First-principles data

When 1T-TiTe2 (space group P-3m1) (+4.5% shear strain between [1-100] and [0001]) is calculated with PBEsol+DMFT, the largest lasting moment of a d shell in the paramagnet is 0.113 μB, the largest instantaneous moment of a d shell is 1.546 μB and the mass enhancement of the quasiparticles is 1.151.

We ran PBEsol+DMFT on intermetallic Mn3Sn (space group No. 225) (remark: not the ground state) and found that its largest lasting moment of a d shell in the paramagnet is 3.688 μB and its largest instantaneous moment of a d shell is 3.813 μB.

We ran PBEsol+DMFT on RhBr3 (rhodium(III) bromide) (space group No. 12) (pressurized to 4 GPa) and found that its largest lasting moment of a d shell in the paramagnet is 0.000 μB and its largest instantaneous moment of a d shell is 1.130 μB.

When intermetallic WRh2 (space group No. 71) is calculated with PBEsol+DMFT, the largest lasting moment of a d shell in the paramagnet is 0.061 μB, the largest instantaneous moment of a d shell is 1.269 μB and the mass enhancement of the quasiparticles is 1.112.

We ran PBEsol+DMFT on CrSbF6 (space group No. 148) (+4.5% shear, axes [1-100] and [0001]) and found that its largest lasting moment of a d shell in the paramagnet is 2.945 μB and its largest instantaneous moment of a d shell is 3.034 μB.

When intermetallic Ti8Mo2NiPt (space group No. 139) is calculated with PBEsol+DMFT, the largest lasting moment of a d shell in the paramagnet is 0.183 μB, the largest instantaneous moment of a d shell is 1.756 μB and the mass enhancement of the quasiparticles is 1.186.

We ran PBEsol+DMFT on Nb6SbAl (space group No. 200) (fixed Nb6WAl cell) and found that its largest lasting moment of a d shell in the paramagnet is 0.175 μB, its largest instantaneous moment of a d shell is 1.738 μB and its mass enhancement of the quasiparticles is 1.121.

When intermetallic MgTaRh2 (space group No. 123) is calculated with PBEsol+DMFT, the largest lasting moment of a d shell in the paramagnet is 0.078 μB, the largest instantaneous moment of a d shell is 1.165 μB and the mass enhancement of the quasiparticles is 1.070.